DFT results

TiNi2Al5, (100) film, thickness ≈ 8 Å, indices referred to the ordered cell / PBEsol / mean density of states in a window of roughly ±0.2 eV centred on E_F 0.541 states/eV per atom
Cd6Te5Se (Cm) / r2SCAN / hole effective mass m_h* harmonically averaged over directions 0.259 m_0
SrCuGe (11-20) surface (P-6m2), slab thickness = 8.3 Å / r2SCAN+D3(BJ)+SOC / mean density of states in a window of roughly ±0.2 eV centred on E_F 0.826 states/eV per atom
CaB2C2 (I4/mcm) / HSE06 / volume per atom 10.6 Å^3/atom
CoNi3Pt4 (I4/mmm) / PBEsol / magnetization M 0.69 μB per atom
Zr3S3Se2Te (Cm), sheet, 2-layer-thick film / HSEsol / theoretical smallest direct gap 0.681 eV
Cu5GaAl2 (I4/mmm) / PBEsol / heat of formation -0.17 eV atom⁻¹
Ru5Rh2Al7 (P2/m), Al-site Zn (site 3 of 4), on 1 of 14 sublattice sites / LDA (remark: doubtful: it includes the strain energy of another functional's geometry) / substitutional energy 1.59 eV
Cs2NiCl5 (1 0 0) surface (I4mm), slab thickness = 14.4 Å / r2SCAN / theoretical electronic band gap 0.83 eV
Rb2K4SbBi (P-6m2), Sr substituting for Rb (next to 3 Bi and 6 K), 25% Sr / PBEsol (remark: doubtful) / cell spin magnetic moment 0.440 μB / largest atomic spin magnetic moment 0.034 μB
Sr2LaTe3 (P-3m1) / HSE06 / theoretical electronic band gap 0.00 eV
CaPtSn (P31m) / LDA / mean density of states in a window of roughly ±0.4 eV centred on E_F 0.492 states/eV per atom
WMoRh2Co4 (Amm2) / PBEsol / cell length a 4.133 Å / lattice parameter b 5.209 Å / lattice constant c 9.024 Å
HfSn2S6 (P-31m), sheet, 2 layers / LDA / ionisation energy 6.91 eV
SnC7 (P-43m) / PBEsol / m_e* 0.48 m_0
Ba2Au (1 0 0) surface (I4/mcm), slab thickness = 15.7 Å / PBEsol / surface energy σ 0.32 J m-2